Computed values

## Y2Co3Al9 in Cmcm
isotropic Eliashberg theory in PBEsol results
superconducting Tc within the isotropic approximation to Eliashberg theory: 0.0 K

## Ta3Nb3Sn2 in R32, spin-orbit: if heavy
Eliashberg theory (on r2SCAN's linear response, with PBEsol's spin-orbit correction) results
superconducting Tc within the isotropic approximation to Eliashberg theory: 22.0 K
r2SCAN superconducting critical temperature from the anisotropic Eliashberg equations with any spin–orbit coupling (SOC) correction applied: 20.9 K
electron-phonon coupling parameter λel-ph: 2.08
logarithmic moment ω_log of the Eliashberg spectral function at the r2SCAN level, after any spin-orbit correction: 11.4 meV
linear specific heat coefficient γel (r2SCAN, incl. any SOC correction): 89.64 mJ/(mol K²)
r2SCAN London penetration depth λL in the clean limit, including any SOC correction: 103 nm